Simulation summary

When the etch step (*Si)2(*SiH)SiH + HCl(g) → (*Si)(*SiH)SiHCl + *SiH (HCl breaking the Si-Si back bond; biaxially strained by +2%) on H-terminated Si(100)-(2×1) (one H per dimer atom) (A_cell = 1.23 nm²) is calculated with transition-state theory on HSE06-D3(BJ)//r2SCAN+rVV10 with a CCSD(T) cluster correction (remark: r2SCAN+rVV10 missed its lab check on barriers), the log10(r/s⁻¹) for barrier crossing per vacant site from the gas at 1 Torr and 25 °C is -18.8, the log10(r/s⁻¹) for barrier crossing per vacant site from the gas at 1 Torr and 250 °C is -9.4, the log10(r/s⁻¹) for barrier crossing per vacant site from the gas at 1 Torr and 600 °C is -4.2, the log10 of the rate constant in s⁻¹ for passage from the adsorbed state through the TS at 25 °C is -12.5 and the log10 of the rate constant in s⁻¹ for passage from the adsorbed state through the TS at 250 °C is -2.0.